Computed values

Compound & Space group & Theory & Band gap pressure coefficient [meV/GPa] & Calculated derivative of the band gap with respect to ln V [eV] & Calculated logarithmic volume derivative of the minimum direct bandgap [eV] & B [GPa] \\
\hline
YAgHfS$_4$ & Imma, no. 74 & r2SCAN meta-GGA & -48.3 & 3.27 & 3.27 & 67.7 \\
K$_2$Mg$_2$Si$_2$O$_7$ & P$\bar{3}$1m, no. 162 & r2SCAN meta-GGA & 69.7 & -8.49 & -8.24 & 122 \\